DFT results

Within r2SCAN, Pt₂Ga (Fm3̄m) is found to have a r2SCAN square-wire resistivity ρ (w = 8 nm, T = 300 K) of 18.5 μΩ-cm. Within r2SCAN, L12 LaPd₃ is found to have a r2SCAN square-wire resistivity ρ (w = 8 nm, T = 300 K) of 17.8 μΩ-cm. Within r2SCAN, LuMgNiAl₃ (Cmcm) is found to have a r2SCAN square-wire resistivity ρ (w = 8 nm, T = 300 K) of 17.0 μΩ-cm. Within r2SCAN, ScPd₃Ag (Cmmm) is found to have a r2SCAN square-wire resistivity ρ (w = 8 nm, T = 300 K) of 19.7 μΩ-cm. Sc₃PbC (Pm3̄m) was studied in r2SCAN, where its r2SCAN square-wire resistivity ρ (w = 8 nm, T = 300 K) equals 56.5 μΩ-cm. SrRhGeH (P4/nmm) was studied in r2SCAN, where its r2SCAN square-wire resistivity ρ (w = 8 nm, T = 300 K) equals 47.9 μΩ-cm. BaNiSi₃ (I4mm) was studied in r2SCAN, where its r2SCAN square-wire resistivity ρ (w = 8 nm, T = 300 K) equals 33.1 μΩ-cm. Within r2SCAN, Heusler ScNi₂Al is found to have a r2SCAN square-wire resistivity ρ (w = 8 nm, T = 300 K) of 18.1 μΩ-cm. Within r2SCAN, antifluorite diiridium phosphide is found to have a r2SCAN square-wire resistivity ρ (w = 8 nm, T = 300 K) of 13.0 μΩ-cm. Within r2SCAN, NbMo₂Ge (P4₂/mmc) is found to have a r2SCAN square-wire resistivity ρ (w = 8 nm, T = 300 K) of 37.9 μΩ-cm. Within r2SCAN, NbAlB₄ (P6/mmm) is found to have a r2SCAN square-wire resistivity ρ (w = 8 nm, T = 300 K) of 26.1 μΩ-cm. ThPt (Cmcm) was studied in r2SCAN, where its r2SCAN square-wire resistivity ρ (w = 8 nm, T = 300 K) equals 24.9 μΩ-cm. Within r2SCAN, SrMg₂Al₂ (I4/mmm) is found to have a r2SCAN square-wire resistivity ρ (w = 8 nm, T = 300 K) of 25.7 μΩ-cm. Within r2SCAN, PdTl (P6/mmm) is found to have a r2SCAN square-wire resistivity ρ (w = 8 nm, T = 300 K) of 15.3 μΩ-cm. CsRuIrAs₂ (I4̄m2) was studied in r2SCAN, where its r2SCAN square-wire resistivity ρ (w = 8 nm, T = 300 K) equals 38.6 μΩ-cm. LaThB₄C₄ (P4/m) was studied in r2SCAN, where its r2SCAN square-wire resistivity ρ (w = 8 nm, T = 300 K) equals 40.2 μΩ-cm. BaPdSn₃ (I4mm) was studied in r2SCAN, where its r2SCAN square-wire resistivity ρ (w = 8 nm, T = 300 K) equals 37.2 μΩ-cm. LiPt₂Be (P4/mmm) was studied in r2SCAN, where its r2SCAN square-wire resistivity ρ (w = 8 nm, T = 300 K) equals 13.3 μΩ-cm. Li₂Mg₃As₃ (I4̄m2) was studied in r2SCAN, where its r2SCAN square-wire resistivity ρ (w = 8 nm, T = 300 K) equals 106.1 μΩ-cm. ZrSb (P6₃/mmc) was studied in r2SCAN, where its r2SCAN square-wire resistivity ρ (w = 8 nm, T = 300 K) equals 32.0 μΩ-cm. Within r2SCAN, ScRhPd2H2 (I4/mmm) is found to have a r2SCAN square-wire resistivity ρ (w = 8 nm, T = 300 K) of 42.6 μΩ-cm. ThCr₂B₆ (Immm) was studied in r2SCAN, where its r2SCAN square-wire resistivity ρ (w = 8 nm, T = 300 K) equals 26.7 μΩ-cm. GaAl₂ (R3̄m) was studied in r2SCAN, where its r2SCAN square-wire resistivity ρ (w = 8 nm, T = 300 K) equals 10.1 μΩ-cm. ScAl2C2 (P-3m1) was studied in r2SCAN, where its r2SCAN square-wire resistivity ρ (w = 8 nm, T = 300 K) equals 22.2 μΩ-cm. CsIr2In9 (P6/mmm) was studied in r2SCAN, where its r2SCAN square-wire resistivity ρ (w = 8 nm, T = 300 K) equals 27.9 μΩ-cm. Within r2SCAN, Hf3HgB4 (P-6m2) is found to have a r2SCAN square-wire resistivity ρ (w = 8 nm, T = 300 K) of 16.5 μΩ-cm. Within r2SCAN, ZrTcSb (I4/mmm) is found to have a r2SCAN square-wire resistivity ρ (w = 8 nm, T = 300 K) of 48.9 μΩ-cm. Ba₂AgO₂I₂ (I4/mmm) was studied in r2SCAN, where its r2SCAN square-wire resistivity ρ (w = 8 nm, T = 300 K) equals 111.1 μΩ-cm. ScMoRu₂ (Fm3̄m) was studied in r2SCAN, where its r2SCAN square-wire resistivity ρ (w = 8 nm, T = 300 K) equals 75.3 μΩ-cm. Within r2SCAN, Ac4As3Br (Pm-3m) is found to have a r2SCAN square-wire resistivity ρ (w = 8 nm, T = 300 K) of 51.3 μΩ-cm. Within r2SCAN, BaZnSn₃ (I4mm) is found to have a r2SCAN square-wire resistivity ρ (w = 8 nm, T = 300 K) of 25.3 μΩ-cm. Within r2SCAN, Ta2CAs (P63/mmc) is found to have a r2SCAN square-wire resistivity ρ (w = 8 nm, T = 300 K) of 26.2 μΩ-cm.